Calculated properties

| crystal | system | theory | remark | reverse activation energy relative to the separately adsorbed products [eV] |
|---|---|---|---|---|
| CH3* → CH2* + H* on CH3-precovered Mo(110) (7.1 CH3/nm²) | A = 1.12 nm² | rev-vdW-DF2 | this method missed its lab check on clean surfaces' barriers; the layer rearranges into a higher form than its reference, and a lower one may exist | 0.95 |